Calculated properties

A C atom (in a molecule with no bond to the surface; bonded to 2 H, C and Si) of intact adsorbed (3-aminopropyl)triethoxysilane on amorphous SiO₂ bearing 4.1 silicon-bound CH₃ groups per square nanometer (at a coverage of 0.69/nm²) was studied in r2SCAN ΔSCF on r2SCAN+rVV10 geometries (remark: not checked against measurements; one small patch, and a learned potential made the glass), where its core-level C 1s binding-energy shift (relative to C bonded to 2 H, C and Si in gaseous APTES) equals -0.65 eV, its initial-state part of the C 1s shift (relative to C bonded to 2 H, C and Si in gaseous APTES) equals 0.12 eV and its final-state (screening) part of the C 1s shift (relative to C bonded to 2 H, C and Si in gaseous APTES) equals -0.77 eV.